cobalt fluoride hydroxide [R3m, No. 160] by r2SCAN+U+rVV10 shifted to the HSE06 gap → lowest photon energy with direct absorption coefficient α_dir ≥ 1 μm⁻¹ 4.96 eV, computed absorption onset relative to the band gap 0.54 eV, lowest photon energy with direct absorption coefficient α_dir ≥ 10 μm⁻¹ 6.23 eV, α_direct at λ = 589 nm 0.00 per μm, limiting efficiency of a 0.5-micrometre-thick solar cell based on the direct absorption spectrum 0.0 %